Computed values

MgZn$_{2}$WP$_{4}$ (I$\bar{4}$2m) by PBEsol (remark: without LO-TO splitting) => top optical phonon 427 cm-1